First-principles data

InAl3As4 (P-43m), Co-on-In substitution, chemically ordered alloy; r2SCAN with HSE06 band edges (remark: not converged with the cell's size; less sure for a partly filled d or f shell; this method missed its lab check); (0/-) acceptor level above the valence band 0.39 eV; (0/-) acceptor level below the conduction band 1.76 eV
wurtzite ZnO (P63mc), Cd on Zn's site next to a vacancy of Zn, in the lowest form on its migration path; r2SCAN (remark: a rival form or path lies close; not checked against measurements); lowest of the three principal elastic dipole components, charge -2, Fermi level pinned to the VBM (positive = lattice dilation) 3.8 eV; P_2 (principal elastic dipole components ordered P_1 ≤ P_2 ≤ P_3, positive = expansive), q = -2, E_F = E_VBM 6.5 eV; maximum principal elastic dipole, charge -2, E_F − E_VBM = 0 (positive for expansion) 7.4 eV
isolated Sn adatom on clean β-Si3N4(0001); rev-vdW-DF2 (remark: the same calculation in r2SCAN+rVV10 missed its lab check on metal adatoms; the surface is metastable, as it has a lower form); atomic adsorption energy with respect to the isolated atom (negative means binding) -4.030 eV
glassy SnO2, reaction Sn-O + H2O → Sn-OH + H-O of one molecule with one Sn-O bond, for one representative 2.04 Å Sn–O bond, attacked Sn coordinated by 7 O, leaving O by 3 Sn, at 109° and 133° to the breaking bond; r2SCAN+rVV10 (remark: not checked against measurements; a learned potential made the glass; other bonds change too; the search is unsure in glasses with a metal); energy of the molecular precursor state relative to the gas-phase molecule plus the empty glass 0.58 eV
amorphous gallium-zinc oxide (5:1 Ga:Zn), O atom (bonded to 2 Ga and 1 Zn; 2.99 Å from the defect) at an O vacancy holding one H (charge +1; as H on metal; the missing O was bonded to 3 Ga; nearest metals Ga at 1.8 Å, Ga at 2.1 Å, Ga at 2.9 Å, Ga at 3.1 Å and Ga at 3.7 Å); r2SCAN (remark: not checked against measurements; a learned potential made the glass; includes a lasting rearrangement of the glass; without the cell's charged background, about 0.2 eV higher per unit of positive charge; with the core hole its sign may differ); initial-state contribution to the O 1s binding energy shift from the average over O atoms in the defect-free film -0.19 eV; ΔE_B(O 1s, initial state) with respect to the same site in the defect-free cell 0.31 eV
fragmentation SiH3SiH2(a) → SiH3(a) + SiH2(a) on (210)-oriented HfSi with silicon termination (axis convention b < c < a); harmonic transition-state theory on RPBE//rev-vdW-DF2 (remark: an adsorbate has partly split); log10(k_f/s⁻¹) at 200 °C 5.0; log10(k_f/s⁻¹) at 300 °C 6.4; log10(k_f/s⁻¹) at 400 °C 7.4
the product complex of the gas-phase ligand exchange TaH2F3 + AlH3 → TaH3F2 + AlH2F, singlet; ωB97M-V//ωB97X-D3(BJ) (remark: not checked against measurements); H(298 K) − ΣH(free reactants, 298 K) -146.8 kJ/mol
one Cl atom on suspended 1H-WS2 monolayer with a closest-spaced top–bottom pair of S vacancies; rev-vdW-DF2 on r2SCAN+rVV10 geometries (remark: barely checked against measurements); energy required to remove the atom from its most stable site to the free-atom state 3.24 eV; deepest-site energy referenced to half the gas-phase Cl2 energy, negative if favorable -1.83 eV; ΔE_trap at the deepest site (relative to a pristine-sheet adatom, negative if trapped) -2.28 eV
bare ruthenium (0001) substrate, gain peak (mostly the umbrella of CH3 bonded to three Ru) in the infrared difference spectrum (after less before, reacting groups only, field normal to the surface, 20 cm-1 line width) of the step NMe2* → NMe* + CH3* (earlier: NMe2 is adsorbed alone), slab model with a cell area of 1.0 nm²; r2SCAN+rVV10 (remark: not checked against measurements; the product may have lower forms); integrated absorption intensity A gained per cell, as for one IR line of equal height 15 km/mol
gold (Fm-3m), Au-site Hf impurity at the 60° dislocation (b = 1/2⟨110⟩), b = 1/2⟨110⟩, ξ ∥ ⟨110⟩, (111) glide plane, defect repeated periodically every 8.7 Å along the line; PBEsol; nearest-neighbor distance of Hf in the bulk 2.87 Å; net charge on the hafnium atom from Löwdin population analysis, in the bulk -0.19 e
reaction AlH3(N(CH3)3)* → AlH2(N(CH3)3)* + H* on Al/Co-terminated CoAl(110) precovered with 3.3 PF3 per nm², periodic surface cell of 0.91 square nanometres; optB88-vdW//rev-vdW-DF2 (remark: the same calculation in rev-vdW-DF2 missed its lab check on clean surfaces' barriers); activation energy from the adsorbed reactant 0.04 eV; TS energy vs. gas-phase reactant -3.33 eV; ΔE_TS relative to the clean surface (gas-phase reference for both) -0.10 eV
amorphous indium-gallium oxide (3:1 In:Ga), In atom (with a share of the trapped electrons; neighbours O at 2.04, 2.23, 2.25, 2.37 and 2.39 Å; nearest metal In at 2.87 Å; 1.96 Å from the defect) at an O vacancy (charge 0; the missing O was bonded to 3 In and 1 Ga; nearest metals In at 1.8 Å, In at 2.0 Å, Ga at 2.1 Å, In at 2.7 Å and Ga at 3.7 Å); LAK on r2SCAN geometries (remark: such values missed their lab check, which had only other elements; a learned potential made the glass; it may ionize in a larger cell); indium-115 quadrupolar coupling C_Q -298 MHz; η (EFG) 0.50